| formula | symmetry | system | theory | remark | mean distance to the nearest neighbour [Å] | distance between the film's outermost nuclei [Å] | shortest distance between two atoms [Å] |
|---|---|---|---|---|---|---|---|
| CoIr₂Ru(110) surface | P4/mmm | 5.7 Å film | DFT (PBEsol) | - | 2.533 | 3.659 | 2.505 |
| Sn₂FeLiO₆(001) surface | C2/c | 11.0 Å film | HSE06 hybrid DFT | not the ground state | 1.947 | 10.38 | 1.866 |
| ordered CdSe₀.₅Te₀.₅(010) surface | Pmc2₁ | 7.7 Å film | HSE06 hybrid DFT | - | 2.690 | 5.725 | 2.654 |
| Co₃Rh(311) surface | Pm3̄m | 6.5 Å film | DFT (PBEsol) | - | 2.392 | 5.204 | 2.314 |